Computed values

Sr₂MgH₆ (P3̄m1), electron transport
functional: r2SCAN + SOC
(PF/τ)_max (300 K): 19 ×10¹⁰ W/(m K² s)
(PF/τ)_max (600 K): 54 ×10¹⁰ W/(m K² s)
(PF/τ)_max (900 K): 91 ×10¹⁰ W/(m K² s)